First-principles data

Compound  Case  Method  Remark  Electromechanical coupling coefficient k_t² [%]
wurtzite GaN co-doped with Be (16.7% of cation sites) and Sn (16.7% of cation sites)  cell and ions relaxed to zero stress, single Ga32Be8Sn8N48 SQS cell  DFT-LDA  not checked against measurements  2.2
wurtzite AlN co-doped with Mg (4.17% of cation sites) and Ta (2.08% of cation sites)  cell and ions relaxed to zero stress, single Al45Mg2TaN48 SQS cell  DFT-LDA  the same calculation in r2SCAN+rVV10 missed its lab check  9.4